Calculations on Pt on In's site in InAl7N8 (Cm) (an ordered alloy) with DFT-r2SCAN (remark: this charge state isn't settled) yield a Bader charge of the Pt atom in charge state +1 of 0.81 e.